Simulation summary

DFT (r2SCAN) predicts that LaCuS2 in Pmma (remark: without LO-TO splitting) has a maximum zone-center phonon frequency (no LO-TO splitting) of 394 cm^-1.
DFT (r2SCAN) gives Sc2WB6 in P6/mmm a density of electronic states g(E) within roughly 0.2 eV on either side of the Fermi level of 0.113 states/eV per atom, a G_VRH of 236.5 GPa, an E_Hill of 536.8 GPa, a C11 of 607.6 GPa, a C12 of 49.81 GPa and a C13 of 124.1 GPa.